Ni9Ge2As (P4/mmm); r²SCAN; ε′(633 nm) -17; Im(ε) at 633 nm 28
tetragonal ZrVGe (P4/nmm, #129); r²SCAN; ε′(633 nm) 3.1; Im(ε) at 633 nm 23
Mg4ZnSn3 (P4/mmm); r²SCAN; ε′(633 nm) -23; Im(ε) at 633 nm 21
rhombohedral Cu₆Au (R-3m, #166); r²SCAN; ε′(633 nm) -12; Im(ε) at 633 nm 7.6
monoclinic AgAuSn₂Te₄ (P2/m, #10); r2SCAN+rVV10; ε′(633 nm) 7.2; Im(ε) at 633 nm 22
tetragonal Sr₂Pd₄Sb₃P (P-4m2, #115); r²SCAN; ε′(633 nm) -7.3; Im(ε) at 633 nm 8.1
hexagonal BaRhAl₉ (P6₃/mmc, #194); r²SCAN; ε′(633 nm) -7.5; Im(ε) at 633 nm 34
orthorhombic Sr₃In₉Sn₂ (Immm, #71); r²SCAN; ε′(633 nm) -6.1; Im(ε) at 633 nm 24
orthorhombic Mg₂IrZn (Cmcm, #63); r²SCAN; ε′(633 nm) 1.5; Im(ε) at 633 nm 17
cubic Ca₃Co₄P₄ (I-43m, #217); r²SCAN; ε′(633 nm) 3.0; Im(ε) at 633 nm 16
PdPtIn2 (P4/mmm); r²SCAN; ε′(633 nm) -3.8; Im(ε) at 633 nm 10
orthorhombic Y₂RuIrGe₂ (Pmc2₁, #26); r²SCAN; ε′(633 nm) 6.5; Im(ε) at 633 nm 15
tetragonal SrAgZnSn₂ (I-4m2, #119); r²SCAN; ε′(633 nm) 3.1; Im(ε) at 633 nm 17
Mo3Te4 (R-3); r²SCAN; ε′(633 nm) 11; Im(ε) at 633 nm 12
BaIr (P63/mmc); r2SCAN+rVV10; ε′(633 nm) 3.1; Im(ε) at 633 nm 9.9
SrPtSi3 (I4mm); r²SCAN; ε′(633 nm) -2.7; Im(ε) at 633 nm 12